Task: estimate the optB88-vdW//rev-vdW-DF2 result for CCHCHCHC(C)CHC(ads) → CCHC(C)CHCHCC(ads) + H(ads) on Ru(0001) at an O precoverage of 3.9 nm⁻² (in-plane cell area 1.02 nm²) (remark: the same calculation in rev-vdW-DF2 missed its lab check on clean surfaces' barriers).
Answer: ETS − EIS, with the adsorbed reactant as initial state 1.77 eV and change in transition-state energy from the clean surface, with both energies relative to the gas 1.28 eV

Task: estimate the HISS result for Rh_{Ge} in Ge (spin state with total moment 0 μB for defect charge +1 and 1 μB for defect charge 0) (remark: the carrier changes its orbital on the way; such barriers missed their lab check, and real ones can be far lower).
Answer: Marcus barrier height for electron trapping at the defect with charge +1 0.60 eV and Marcus barrier for hole capture in charge state 0 0.08 eV

Task: estimate the r2SCAN ΔSCF on r2SCAN+rVV10 geometries result for a surface O atom (bonded to Hf, and to Hf of the adsorbate; accepting an H bond from O; level with the adsorbate-free surface's top heavy atom) beside the adsorbed product of the step O-H* + HfCp(NMe2)3 → O-Hf(NMe2)3* + CpH on OH-terminated m-HfO2(-111) (terminal OH: 2.3 nm⁻², bridging OH: 2.3 nm⁻²) (coverage = 0.76/nm2) (remark: its lab check passed, but had no case like this; the product may have lower forms).
Answer: O 1s core-electron binding energy (CEBE) from the adsorbate-free substrate's vacuum level on a scale anchored to one measured line 534.98 eV, ΔBE(O 1s) vs. the substrate peak -0.22 eV, initial-state term of ΔEB(O 1s) relative to the substrate line -0.25 eV and final-state (screening) contribution to the O 1s binding energy shift from the substrate line 0.03 eV

Q: What does vdW-DF2 give for InCp adsorbed on bare Cu(111) (molecular adsorption, coverage 1.14 nm⁻²)?
A: The min. d(In–Cu), adsorbate In to surface Cu is 2.87 Å.

Q: What does harmonic transition-state theory on rev-vdW-DF2 give for the reaction ScI3* + H* → ScI2* + HI* on Al/Sc-terminated Al3Sc(111) (remark: this method missed its lab check on barriers; no saddle, and the path may rise further)?
A: The log10 of the site-normalized forward rate constant in s⁻¹ at unit coverages, 200 °C is -12.3, the log10 of the site-normalized forward rate constant in s⁻¹ at unit coverages, 300 °C is -7.6 and the log10 of the site-normalized forward rate constant in s⁻¹ at unit coverages, 400 °C is -4.3.

Q: What does HSE06 on r2SCAN geometries give for an In atom (bonded to 5 O and 1 H; to 6 O without the defect; 2.26 Å from the defect) at an O vacancy holding one H (charge +1; as H on metal; the missing O was bonded to 2 In and 1 Zn; nearest metals Zn at 1.8 Å, In at 2.0 Å, In at 2.3 Å, In at 3.3 Å and Zn at 3.5 Å) in amorphous oxide with a metal composition of In:Ga:Zn = 2:1:3 (remark: such values missed their lab check, which had only other elements; a learned potential made the glass)?
A: The C_Q(¹¹⁵In) is 327 MHz.

Q: What does transition-state theory on rev-vdW-DF2//r2SCAN+rVV10 give for the reaction Mo(PhEt)2 → C16H19Mo* + H* (by C-H scission, on the surface's metal atoms; Mo(PhEt)2 = bis(ethylbenzene)molybdenum) at a full inhibitor layer of pyridine (bound by pyridine → C5H4N* + ½ H2; 4.5 per nm²), less one molecule per cell, on bare TiN(100) (1.78 nm² cell, gas at 10 Pa) (remark: not checked against measurements; an unconfirmed saddle; with estimated vibrations)?
A: The Arrhenius activation energy of the reaction from the adsorbed state at 250 °C is 1.97 eV and the log10(k/s⁻¹) from the adsorbed state at 250 °C is -6.2.

Q: What does HSE06 on r2SCAN geometries give for an O atom (bonded to 2 In and 1 Ga at 1.91 to 2.10 Å) in amorphous oxide with a metal composition of In:Ga:Zn = 1:2:1 (melt-quench model no. 2, without defects) (remark: such values missed their lab check; a learned potential made the glass)?
A: The ¹⁷O C_Q is 5.18 MHz.

Task: estimate the r²SCAN result for H_{i} in molybdenite (MoS2) (space group P6_3/mmc) (2H polytype, at the measured lattice, charge 0, Cs symmetry, local vibrational mode: the highest of 3, mainly a stretch of S-H).
Answer: wave number within the harmonic approximation 2088 cm^-1, harmonic frequency with the defect's H replaced by D 1495 cm^-1 and harmonic wavenumber ω for ³⁴S labelling of a single ³²S site at a distance of 1.40 Å from the defect H atom 2086 cm^-1

Q: What does HSE06 on r2SCAN geometries give for an O atom (bonded to 1 In, 1 Ga and 2 Zn; 3.93 Å from the defect) at interstitial H (charge +1; as a hydroxyl; nearest metals Zn at 2.4 Å, Ga at 2.5 Å, Zn at 2.7 Å, Zn at 2.7 Å and Zn at 2.7 Å) in amorphous oxide with a metal composition of In:Ga:Zn = 1:1:4 (remark: such values missed their lab check; a learned potential made the glass; includes a lasting rearrangement of the glass)?
A: The ¹⁷O C_Q is 3.75 MHz.

Task: estimate the r2SCAN-D4//ωB97X-D3(BJ) result for gaseous Ru(PhEt)(cod) (name: (1,5-cyclooctadiene)(ethylbenzene)ruthenium) (remark: not checked against measurements; the ion is at best metastable).
Answer: vertical photodetachment energy of the anion 0.37 eV

Q: What does r²SCAN give for an O vacancy near the interface of amorphous Al2O3 on β-Ga2O3(-201) (3.1 Å into the amorphous Al2O3 from interface 1, total charge 0, reaction: the O vacancy + H2 → 2 H on its cations) (remark: one path at one site in one model; not checked against measurements)?
A: The energy change from the isolated neutral site and gaseous H2 to the final state is -0.84 eV.

Q: What does ωB97M-V//ωB97X-D3(BJ) give for the reaction OsCl⁻(g) → Os(g) + Cl⁻(g) (remark: not checked against measurements; includes a large, rough spin-orbit shift)?
A: The 0 K dissociation energy is 1.67 eV.

Q: What does ωB97M-V/SMD//B3LYP-D4 give for the aqueous cleavage of the Sn-O bond of Sn(OH)3-OGa(OH)2(H2O) (a cluster model of an oxide of In, Ga, Zn or Sn, such as IGZO or ITO) by HCl (1 M pre-complexed etchant, +3 explicit H2O, new metal-ligand bond forms first) (remark: this method missed its lab check; includes the metal's uptake of water; the metal may hold too few waters; forms with a further bridge, which can be much lower, were left out)?
A: The relative electronic energy of the pre-reactive complex (separated reactants set to zero) is -157.5 kJ mol⁻¹, the electronic energy of transition state 1 (tin–chlorine bond formation) referenced to the infinitely separated reactants is -113.3 kJ mol⁻¹, the electronic energy change from the separated reactants to the first intermediate (metal bearing a new group other than water, bond still intact) is -151.1 kJ mol⁻¹, the electronic energy ΔE of the second TS (transfer of 2 H) measured from the separated reactants is -124.7 kJ mol⁻¹, the electronic energy of the second reaction intermediate referenced to the free reactants (before bond cleavage, metal bearing a new non-water ligand) is -178.4 kJ mol⁻¹ and the electronic energy of TS3 (Sn-O bond cleavage) relative to the separated reactants is -125.5 kJ mol⁻¹.

Q: What does PBEsol on r2SCAN+rVV10 geometries give for In substituting for Ti at the head-to-tail 90° (101) domain wall in tetragonal PbTiO3 (q = -1, defect site (0.5, 0.5, 0.5) in the nonpolar parent cell, 89 Å² of wall per defect) (remark: not checked against measurements; a lower bound)?
A: The Eb of the pristine domain wall (same wall area) is 0.047 eV.

Task: estimate the ωB97M-V//r2SCAN+rVV10 result for AlEt3 adsorbed on bare α-quartz SiO2(0001), closed by siloxane bridges (molecular adsorption, coverage 0.70 nm⁻²) (remark: not checked against measurements; counts from the monomer, though the vapour can be largely dimers).
Answer: E_slab+ads − E_slab − E_ads,free -0.77 eV

Q: What does r²SCAN give for Al0.67Sc0.33N (wurtzite, anion-site occupancy: C 2.08%, O 2.08%) (σ = 0, single SQS configuration, Al32Sc16CN46O) (remark: the same calculation in r2SCAN+rVV10 missed its lab check)?
A: The ordinary component of the high-frequency dielectric tensor, E ⊥ c is 4.98 and the ε∞ (E ∥ c) is 5.28.

Q: What does HSE06-D3(BJ)//r2SCAN+rVV10 give for the reaction [C6H6N]* + MoCl5 → Cl* + [C6H6N]MoCl4 at a full inhibitor layer of aniline (bound by aniline + OH* → C6H6N* + H2O; 4.2 per nm²), less one molecule per cell, on Cu2O(100) surface bearing 5.6 bridging OH groups per nm², representing the native oxide of copper (A = 1.43 nm² per cell) (remark: not checked against measurements; its electronic state is in doubt)?
A: The adsorbed-product state energy with respect to the isolated reactants is -0.87 eV.

Q: What does r2SCAN + defect scattering theory give for V_{Al} in Mo3Al8 (space group C2/m) (4i Wyckoff site of Al, closest atom Mo at a distance of 2.55 Å, unit cell with β = 101°) (remark: not checked against measurements; only the initial slope, as a whole at.% may add far less; may not be converged with the cell's size)?
A: The orientationally averaged specific residual resistivity (dilute limit) is 3610 μΩ cm per at.%, the specific residual resistivity along the a axis (dilute limit) is 3100 μΩ cm per at.%, the b-axis residual resistivity per atomic percent in the dilute limit is 5340 μΩ cm per at.% and the Δρ0,c per at.% in the dilute limit is 2700 μΩ cm per at.%.

Q: What does CCSD(T)//PBE0-D3(BJ) give for the gas-phase reaction GeMe3(NiPr2) → GeMe3 + NiPr2 (remark: not checked against measurements)?
A: The bond dissociation enthalpy at 298 K is 311.6 kJ mol⁻¹.

Task: estimate the harmonic transition-state theory on rev-vdW-DF2 result for the step in which adsorbed Si2H6 and adsorbed Cl react to give adsorbed SiH3SiH2 and adsorbed HCl on Co/Si-terminated CoSi(100) (remark: this method missed its lab check on barriers).
Answer: log10 of the site-normalized forward rate constant in s⁻¹ at unit coverages, 200 °C 5.4, log10 of the site-normalized forward rate constant in s⁻¹ at unit coverages, 300 °C 6.7, log10 of the site-normalized forward rate constant in s⁻¹ at unit coverages, 400 °C 7.6 and log10 of the site-normalized backward rate constant in s⁻¹ at unit coverages, 300 °C 10.1

Task: estimate the r²SCAN result for an O atom (bonded to 3 Ga; 3.99 Å from the defect) at interstitial H (charge +1; as a hydroxyl; nearest metals Ga at 2.5 Å, Ga at 2.6 Å, In at 2.6 Å, In at 2.7 Å and In at 2.7 Å) in amorphous InGaZnO4 quenched at 3 K/ps (remark: not checked against measurements; a learned potential made the glass; without the cell's charged background, about 0.2 eV higher per unit of positive charge; with the core hole its sign may differ).
Answer: O 1s BE shift (initial state only) vs. mean O BE of the defect-free film 0.41 eV and initial-state ΔBE(O 1s) vs. the same atom without the defect 0.07 eV

Task: estimate the LC-ωPBE-D3(BJ)/SMD//B3LYP-D4 result for the aqueous reaction of H3PO4 with Hf(OH)3-NHHf(OH)3 (a model cluster for the oxidised surface of hafnium nitride) that breaks the Hf–N bond (3 additional explicit waters, etchant concentration 1 mol/L, via initial coordination of the entering group to the metal) (remark: this method missed its lab check; includes the metal's uptake of water; the metal may hold too few waters; forms with a further bridge, which can be much lower, were left out).
Answer: G(reactant complex) − G(separated reactants) at 25 °C -145.5 kJ mol⁻¹, Gibbs energy of activation Δ‡G for TS1 measured from the isolated reactants (formation of the Hf-O bond, 25 °C) -134.8 kJ mol⁻¹, G_rel of the intermediate after coordination of a new non-water ligand to the metal and before bond cleavage (25 °C, reference: separated reactants) -211.8 kJ mol⁻¹ and ΔG of the product complex vs. separated reactants (25 °C) -261.4 kJ mol⁻¹

Task: estimate the optB88-vdW//rev-vdW-DF2 result for the conversion of adsorbed CH3CO and adsorbed oxygen into adsorbed CH2CO and adsorbed OH on Ir(211) (remark: not checked against measurements).
Answer: reaction energy relative to isolated adsorbed species, without coadsorbate interactions 0.37 eV

Q: What does rev-vdW-DF2 give for CH2CHCH2/Mo(111) (in-plane cell area 1.2 nm²) (remark: a forced packing, past saturation)?
A: The average formation energy per adsorbate with respect to CH4 and H2 gases, 6.7 adsorbates/nm² is 2.61 eV.

Q: What does optB88-vdW//rev-vdW-DF2 give for surface decomposition of WI4* to WI3* + I* on the Si termination of tetragonal-phase WSi2(112) (remark: the same calculation in rev-vdW-DF2 missed its lab check; the surface itself rearranges)?
A: The ETS − EIS, with the adsorbed reactant as initial state is 0.04 eV.

Q: What does DD-PBE0 on r2SCAN+rVV10 geometries give for TiO2 (anatase, 8 f.u. cell, 1 C in place of Ti) (P1 symmetry, relaxed to zero stress) (remark: not checked against measurements)?
A: The calculated band gap is 3.69 eV.

Q: What does r2SCAN+rVV10 give for one CO molecule in organosilicate glass (SiCOH) with one methyl group to each Si (modelled as Si22C22O33H66) (at one cell's bottleneck, centred 1.5 Å from the nearest atom of the undisturbed glass, closest contact O to H 2.38 Å) (remark: the glass is a bond-switching model)?
A: The site-to-site jump distance across the barrier is 6.1 Å, the maximum net host-atom displacement Δr_max for the jump is 1.5 Å, the single-hop migration barrier from the shallower site (coarser settings) is 0.31 eV and the ETS − E(deeper site) for that single hop at coarser settings is 0.64 eV.

Task: estimate the r²SCAN result for an In atom (bonded to 6 O at 2.11 to 2.44 Å) in amorphous In-Zn mixed oxide with a molar In-to-Zn ratio of 2:1 (melt-quench model no. 2, without defects) (remark: such values missed their lab check, which had only other elements; a learned potential made the glass).
Answer: C_Q(¹¹⁵In) 301 MHz and asymmetry parameter of the nuclear quadrupole interaction 0.60

Q: What does r2SCAN ΔSCF on r2SCAN+rVV10 geometries give for a C atom (in C6H15O3Si; bonded to 2 H, O and C; C-O 1.43 Å, C-C 1.51 Å) of reacted Si(OEt)4 (split into C6H15O3Si (on W) and C2H5O (on W)) on bare W(110) (coverage 0.88 per nm²) (remark: not checked against measurements; other products may be lower)?
A: The initial-state part of the C 1s shift (relative to C bonded to 2 H, O and C in gaseous Si(OEt)4, after adding the adsorbate-free surface's work function) is 1.19 eV.

Q: What does DD-PBE0 + transition-state theory with r2SCAN prefactors give for interstitial H in amorphous In-Ga-Zn oxide (In:Ga:Zn = 5:1:3) (remark: a learned potential made the glass; the activation energy is too high, to judge by measurements)?
A: The sample-to-sample spread (σ) of the diffusion activation energy Ea, q = +1, over 100–400 °C is 0.22 eV.

Q: What does r²SCAN give for a Ga atom (bonded to 5 O; 3.48 Å from the defect) at an O vacancy holding one H (charge -1; as H on metal; the missing O was bonded to 3 Ga; nearest metals Ga at 1.1 Å, Ga at 1.6 Å, Ga at 2.5 Å, Ga at 3.1 Å and Ga at 3.4 Å) in amorphous Ga2O3 (remark: such values missed their lab check; a learned potential made the glass; metals trap two of the electrons, and in HSE06 such forms are almost never as stable as charge +1)?
A: The NQCC C_Q for Ga-71 is 13.8 MHz and the asymmetry parameter of the nuclear quadrupole interaction is 0.45.